the reaction SiClF3* → SiF3* + Cl* on Si-terminated tetragonal WSi2(112) precovered with 9.6 F per nm², 1.24 nm² cell | rev-vdW-DF2 (remark: this method missed its lab check on clean surfaces' barriers; the surface itself rearranges; the barrier may be too high, as the path starts above the reactants' lowest state; the layer rearranges into a higher form than its reference, and a lower one may exist; may include a further rebuilding of the surface) | energy barrier for the surface reaction from the adsorbed initial state 2.29 eV